First-principles data

At the WC level, barium disulfide (BaS2) in C2/c shows a bulk modulus of 41 GPa. According to PET-OMAD-S (machine-learned potential), TiMo in Cmmm has a bulk modulus of 170 GPa. According to PET-OMat-S (machine-learned potential), cesium cadmium arsenide (Cs5Cd2As3) in I4/mmm has a bulk modulus of 18 GPa. At the DFT-PBEsol level, In2GaAlS6 in P-6m2 shows a bulk modulus of 83 GPa. At the GFN1-xTB (tight binding) level, NiCu7 intermetallic in C2/m shows a bulk modulus of 74 GPa. At the WC level, Sc3LaB in Pm-3m shows a bulk modulus of 66 GPa. At the DFT-PBEsol level, aluminum arsenide (AlAs) shows a bulk modulus of 72 GPa. As measured, AlAs (F-43m) has a bulk modulus of 77 GPa (zincblende). According to GFN1-xTB (tight binding), ordered Ge0.125Si0.875 in Pm (in the PbSi7 lattice) has a bulk modulus of 37 GPa. At the PW91 level, ordered Sc0.5In0.5N in R-3m shows a bulk modulus of 178 GPa. At the SevenNet-l3i5 (machine-learned potential) level, barium chromium antimonide (BaCrSb2) in I4/mmm (remark: doubtful: it relaxed to a cell whose proportions differ from the given one's by over 8%) shows a bulk modulus of 34 GPa. According to MACE-MPA-0+D3(BJ) (machine-learned potential), ZnGa6SiN8 in Pm has a bulk modulus of 168 GPa. According to PET-OMat-S (machine-learned potential), GaB3SbN3 in R3m has a bulk modulus of 75 GPa. At the DFT-PBE level, copper (Cu) shows a bulk modulus of 141 GPa. In experiments on Cu (Fm-3m), the bulk modulus is 133 GPa (fcc). According to PET-OMat-S (machine-learned potential), KYSi2O6 in P4/mmm (under 4 GPa pressure) has a bulk modulus of 229 GPa. At the DFT-PBEsol level, ordered Ta0.5Nb0.5P in Imm2 shows a bulk modulus of 212 GPa. At the PW91 level, cubic perovskite lead metastannate in Pm-3m shows a bulk modulus of 138 GPa.